DFT results

Formula & System & Method & Remark & A_iso(¹⁷⁷Hf) [MHz] & Axial part (A∥ − A_iso)/2 of the ¹⁷⁷Hf hyperfine tensor [MHz] \\
\hline
monoclinic HfO2 & Al-Cu pair (Al(Hf)–Cu(i)), charge +3, spin 1/2, about C1 symmetry, nucleus: Hf with 7 O at 2.01 to 2.31 Å, 2.14 Å from the atom with the most spin & PBEsol on HSE06 geometries & the isotropic part lacks core polarization & -15.1 & -0.65 \\